Simulation summary

crystal & case & functional & remark & mean length of the stretching bonds [Å] \\
\hline
amorphous SiO₂ with 4.1 OH/nm² & band of the antisymmetric C-H stretch of CH3 bonded to O (4 modes per cell) at the reacting site after the step O-H* + Si(nPr)(OMe)3 → O-Si(nPr)(OMe)2* + MeOH, 1.5 nm² cell & rev-vdW-DF2 & one small patch, and a learned potential made the glass; the product may have lower forms & 1.101 \\